{"formula": "CsAgZrSeS2", "sg": "P21/m", "xc": "r2SCAN+rVV10", "electron effective mass mn* (density of states) [m0]": 1.3, "CB effective density of states at room temperature [cm^-3]": 3.7e+19, "energy separation between the two lowest conduction bands [eV]": 0.15, "effective mass of a hole (m*h) [m0]": 0.78, "hole density-of-states effective mass [m0]": 1.6, "effective DOS Nv (T = 300 K) [cm^-3]": 5e+19}
{"formula": "Y4Sc2C3S3", "sg": "C2/c", "xc": "r2SCAN", "electron effective mass mn* (density of states) [m0]": 0.88, "CB effective density of states at room temperature [cm^-3]": 2.1e+19, "energy separation between the two lowest conduction bands [eV]": 0.45, "effective mass of a hole (m*h) [m0]": 0.52, "hole density-of-states effective mass [m0]": 0.76, "effective DOS Nv (T = 300 K) [cm^-3]": 1.7e+19}